Fe1 Nb1 Ta1 (I4mm); DFT-r2SCAN; unscreened plasma energy of free electrons 4.75 eV; least unscreened plasma energy over polarisations 4.17 eV; lowest plasmon 20.52 eV; plasmonic quality −ε1/ε2 at 633 nm 0.09; sunlight absorbed by an opaque piece 37 %; daylight through a 10 nm film 16 %